DFT results

orthorhombic Na2P3 in Fmmm, No. 69 by r2SCAN+rVV10 -> formation energy -0.42 eV per atom
trigonal Li8Ta8OS15 in P3m1, No. 156 by r2SCAN -> formation energy -1.49 eV per atom
hexagonal PaPtGa in P-62m, No. 189 by r2SCAN -> formation energy -0.92 eV per atom
tetragonal P4N4Cl8 in P-4, No. 81 by r2SCAN+D4 -> formation energy -0.74 eV per atom; vs experimental value: P4N4Cl8 (phase not stated): formation enthalpy = -259.2 kcal/mol (relative to white phosphorus)
monoclinic ZnSi4P4Br2 in Pm, No. 6 by r2SCAN+rVV10 -> formation energy -0.34 eV per atom
orthorhombic CaBeC in Pnma, No. 62 by r2SCAN -> formation energy -0.17 eV per atom
tetragonal RbAg5Se3 in P4/nbm, No. 125 by r2SCAN+rVV10 -> formation energy -0.38 eV per atom
monoclinic CsBaBr3 in C2/m, No. 12 by HSEsol -> formation energy -2.24 eV per atom
K2Mn4GeS3 in Amm2 by r2SCAN -> formation energy -0.90 eV per atom
orthorhombic ScZrP in Pnma, No. 62 by r2SCAN -> formation energy -1.16 eV per atom
triclinic CuTeCl in P1, No. 1 by r2SCAN -> formation energy -0.39 eV per atom
orthorhombic SrBiO3 in Pnma, No. 62 by r2SCAN -> formation energy -1.97 eV per atom
rhombohedral Mn3Rh3PdSn in R3m, No. 160 by r2SCAN+rVV10 -> formation energy -0.54 eV per atom
rhombohedral MnGeTe3 in R3m, No. 160 by r2SCAN+rVV10 -> formation energy -0.26 eV per atom
tetragonal AgSrSF in P4/nmm, No. 129 by r2SCAN -> formation energy -2.27 eV per atom
trigonal Cs2NiPdF6 in P-3m1, No. 164 by r2SCAN+U -> formation energy -2.37 eV per atom
orthorhombic RbTiF5 in Imma, No. 74 by r2SCAN -> formation energy -3.59 eV per atom
cubic CoNi4In in F-43m, No. 216 by r2SCAN -> formation energy 0.09 eV per atom
Ta3Co3BeP2 in P-62m by r2SCAN -> formation energy -0.59 eV per atom
tetragonal BiOBr in P4/nmm by r2SCAN -> formation energy -1.24 eV per atom; vs experimental value: formation enthalpy = -297 kJ/mol, or -1.03 eV/atom
LaPdGe in P63/mmc by PBE -> formation energy -0.92 eV per atom
orthorhombic CsY2F7 in Cmmm, No. 65 by r2SCAN -> formation energy -4.20 eV per atom
trigonal Na2LiBe3As3 in P3m1, No. 156 by r2SCAN+rVV10 -> formation energy -0.53 eV per atom
monoclinic CuC4N3 in C2/m, No. 12 by r2SCAN+rVV10 -> formation energy 0.50 eV per atom